DFT results

formula & symmetry & theory & result \\
\hline
tetragonal Rb$_2$NbI$_5$Br & I4mm, no. 107 & r2SCAN+rVV10 & average Rb Bader charge 0.86 e; average Nb Bader charge 1.72 e; average I Bader charge -0.57 e; average Br Bader charge -0.57 e \\
monoclinic YSc$_2$Mg$_8$ & C2/m, no. 12 & r2SCAN & density of electronic states at ε$_F$ 0.67 per eV per atom \\
cubic Rb$_6$MnCl$_8$ & Fm$\bar{3}$m, no. 225 & HSE06 & size of the largest magnetic moment inside any manganese atomic sphere 4.55 μB \\
orthorhombic HfCoRhCu & Pmmm, no. 47 & r2SCAN & V/N 14 Å^3/atom \\
orthorhombic ScRhAl & Pnma, no. 62 & r2SCAN & bare intraband plasma frequency ħω_p 3.65 eV; minimum unscreened plasma energy over polarizations 2.06 eV; first (lowest) plasmon energy 15.04 eV; solar absorptance of an opaque sample 40 %; visible light transmittance of a 10 nm film 23 %; hyperbolic window width 0.00 eV \\
hexagonal Rb$_2$Zn$_2$AsP & P$\bar{6}$m2, no. 187 & HSE06 & calculated E$_g$ (direct) 1.18 eV; calculated E$_g$ (with SOC) 1.10 eV \\
monoclinic Zr$_8$C$_3$N$_4$ & C2/m, no. 12 & r2SCAN & CIELAB lightness 76; CIELAB red-green coordinate a* 0.00; CIE 1976 b* coordinate 14; chroma in the CIE L*a*b* colour space 14 \\
monoclinic KSH (potassium bisulfide) & P2$_1$/m, no. 11 & r2SCAN & valence-band separation E$_{v1}$ − E$_{v2}$ 0.00 eV \\
orthorhombic Ti$_4$N$_3$ & Cmmm, no. 65 & r2SCAN & titanium 3d occupation number per atom 2.6; barycentre of the filled part of the Ti 3d band referenced to the Fermi energy -3.14 eV; nitrogen 2p occupation number per atom 4.2; barycentre of the filled part of the N 2p band referenced to the Fermi energy -5.62 eV \\
rhombohedral Ra$_2$PCl & R$\bar{3}$m, no. 166 & r2SCAN+rVV10 & Cl NQCC (absolute value) 2.24 MHz; frequency of the uppermost Cl NQR line 1.12 MHz \\
rhombohedral La$_8$NSe$_4$S$_3$ & R$\bar{3}$m, no. 166 & r2SCAN+rVV10 & visible light transmittance of a 10 nm film 81 %; hyperbolic window width 0.00 eV; interband ε$_2$ averaged over 800–2500 nm 28 \\
monoclinic La$_5$Cu$_2$Zn$_5$ & C2/m, no. 12 & r2SCAN & bare intraband plasma frequency ħω_p 2.68 eV; minimum unscreened plasma energy over polarizations 2.28 eV; first (lowest) plasmon energy 11.94 eV; localized surface plasmon resonance quality factor −ε$_1$/ε$_2$ at 633 nm 0.69; solar absorptance of an opaque sample 34 %; visible light transmittance of a 10 nm film 33 % \\
monoclinic Au$_6$GaSb$_2$ & C2/m, no. 12 & r2SCAN & CIELAB lightness 87; CIELAB red-green coordinate a* 0.00; CIE 1976 b* coordinate 3; chroma in the CIE L*a*b* colour space 3 \\
trigonal Cs$_3$Cu$_2$MnBr$_8$ & P$\bar{3}$m1, no. 164 & r2SCAN+U+rVV10 & V/N 33 Å^3/atom \\
Ce2O(CN2)2 & C2/c & r2SCAN & separation of the two highest valence bands in the VBM spin channel 0.00 eV; ΔE to VB top of opposite spin 2.31 eV \\
CsRbNiCl4 & P21/m & HSE06 & calculated VBM–CBM gap 3.9 eV \\